ZrAuSn2 [P4/mmm]; PBEsol; cell volume per atom: 20.7 Å³/atom
In3AgSb2Te2 [P-4m2]; GAM; cell volume per atom: 38.2 Å³/atom
MnBa2TeO6 [Fm-3m]; r²SCAN (remark: not the ground state; doubtful: two programs disagree under PBEsol); mean nearest-neighbor separation: 2.160 Å; ⟨d_NN⟩ (Mn site, 4-fold coordination): 2.167 Å
Ga5N4Sb [Cm]; MACE-MPA-0 (machine-learned potential); cell volume per atom: 14.3 Å³/atom
VIrPb [F-43m]; HSE06; lowest optical phonon frequency at Γ (imaginary shown as negative): 174.2 cm⁻¹
Al2ScZn [F-43m]; PBEsol; density of states within about 0.2 eV of the Fermi energy: 0.689 states/eV per atom; polarization-averaged intraband plasma energy: 6.874 eV; directionally averaged resistivity–mean free path product: 7.368 10⁻¹⁶ Ω m²
WV3Si2C2 [P3m1]; r²SCAN; intrinsic resistivity at 300 K: 42.4 μΩ-cm
Zn2Ni3Ti [P4/mmm]; r²SCAN; heat of formation: -0.30 eV atom⁻¹
SnPd2Ca [R-3m], ε_[1-100] = +3%, uniaxial; HSE06; density of states within about 0.2 eV of the Fermi energy: 0.425 states/eV per atom; mean Fermi velocity ⟨v_F⟩: 8.187 10⁵ m/s; strain-induced change in total energy: 5.934 meV/atom; tension-positive uniaxial stress: 3.025 GPa
Sc2C [P-3m1], +0.5% biaxial strain in the (0001) plane; HSE06; cell volume per atom: 18.1 Å³/atom
RhRu2Al3 [P4/mmm]; r²SCAN; c-axis resistivity–mean free path product: 10.36 10⁻¹⁶ Ω m²
ZrLi2Rb2Te4 [C222]; LDA; m_e*: 0.87 mₑ
Zn2PdLaSi [I4mm]; MACE-MPA-0 (machine-learned potential); heat of formation: -0.62 eV atom⁻¹
CrNaCsCl6 [P312]; HSE06 (remark: doubtful: the run may have ended in a false, metastable or unconverged electronic or spin state; without LO-TO splitting); highest Γ-point phonon frequency: 378 cm⁻¹
AgK2SbO4 [I-4], biaxial ε_∥ = -1%, (001) plane; LDA; cell volume per atom: 17.0 Å³/atom
Pt2NbMg [P4/mmm]; r2SCAN-L; heat of formation: -0.75 eV atom⁻¹